[hybrid DFT (HSE06)] BaCoRhO6 (space group P1): max abs(m) in Rh atomic spheres = 1.09 μB, max abs(m) in Co atomic spheres = 0.85 μB, max abs(m) in O atomic spheres = 0.38 μB
[hybrid DFT (HSE06)] K2MoBr5Cl (space group C2): max abs(m) in Mo atomic spheres = 1.39 μB
[hybrid DFT (HSE06)] K2NiCl2F2 (space group C2/m): max abs(m) in Ni atomic spheres = 1.68 μB
[hybrid DFT (HSE06)] BaCeCl4 (space group C2/c): max abs(m) in Ce atomic spheres = 1.03 μB
[hybrid DFT (HSE06)] AgGeO3 (space group Pmma): max abs(m) in Ag atomic spheres = 0.52 μB
[hybrid DFT (HSE06)] LaTiS3 (space group Pnma): max abs(m) in Ti atomic spheres = 0.74 μB
[hybrid DFT (HSE06)] rhombohedral gadolinium chromium borate: max abs(m) in Gd atomic spheres = 6.91 μB, max abs(m) in Cr atomic spheres = 2.46 μB
[hybrid DFT (HSE06)] MnFeCl6 (space group C2/m): max abs(m) in Fe atomic spheres = 4.04 μB, max abs(m) in Mn atomic spheres = 3.74 μB, max abs(m) in Cl atomic spheres = 0.12 μB
[hybrid DFT (HSE06)] CuPdPt2O6 (space group Cmmm): max abs(m) in Cu atomic spheres = 0.78 μB
[hybrid DFT (HSE06)] NaCeCu2Cl8 (space group P-1): max abs(m) in Cu atomic spheres = 0.37 μB
[hybrid DFT (HSE06)] CsHgGa2Br8 (space group R-3): max abs(m) in Hg atomic spheres = 0.41 μB
[hybrid DFT (HSE06)] CuFeBr2Cl2 (space group P1): max abs(m) in Fe atomic spheres = 3.88 μB, max abs(m) in Br atomic spheres = 0.13 μB, max abs(m) in Cl atomic spheres = 0.12 μB
[hybrid DFT (HSE06)] Ba4AgSbI2 (space group P2/m): max abs(m) in Ag atomic spheres = 0.14 μB, max abs(m) in Ba atomic spheres = 0.12 μB
[hybrid DFT (HSE06)] Al3CrO6 (space group Pc): max abs(m) in Cr atomic spheres = 2.44 μB
[hybrid DFT (HSE06)] RaNiAtO6 (space group C2): max abs(m) in Ni atomic spheres = 0.91 μB
[hybrid DFT (HSE06)] CsZn2UCl8 (space group R-3): max abs(m) in U atomic spheres = 2.73 μB